Computed values

crystal  case  functional  remark  decimal log of the ratio of uptake rates on TiN(100) and on SiO2 at 250 °C  decimal log of the ratio of uptake rates on TiN(100) and on SiO2 at 400 °C
bare TiN(100) versus amorphous SiO2 with 4.1 OH per nm²  initial uptake of MoOCl4 after the inhibitor pyridine (100 Pa; a full layer wherever it stays), precursor at 10 Pa  transition-state theory on r2SCAN+rVV10 (no better than guessing on published processes)  this method missed its lab check on sticking probabilities; first steps on ideal surfaces, not a film's selectivity; one patch of a glass that a learned potential made; the slab has a lower form; this approach missed its lab check on selectivity; uptake on TiN(100) may be too high  1.2  1.8